With HISS, we obtain for V_O + H near the interface of a-HfO2 on a-In3GaZn2O8 (1.2 Å into the amorphous In3GaZn2O8 from interface 1) (remark: one site in one model; shallow levels aren't counted; the passivant doesn't stay bonded at the defect; a nearby site is lower; a lower state of another sort isn't counted; includes a wider rearrangement of the stack; its depth differs with its charge) an equilibrium charge state for E_F = E_VBM of a-In3GaZn2O8 of 3 e and a thermodynamically stable charge state for E_F at the a-In3GaZn2O8 CBM of 1 e.
Calculations on aluminum on the indium site near the interface of a-Al2O3 on a-In3GaZn2O8 (2.3 Å into the amorphous In3GaZn2O8 from interface 1) with r2SCAN meta-GGA (remark: one site in one model; shallow levels aren't counted) yield an equilibrium charge state for E_F = E_VBM of a-In3GaZn2O8 of 1 e and a thermodynamically stable charge state for E_F at the a-In3GaZn2O8 CBM of 0.00 e.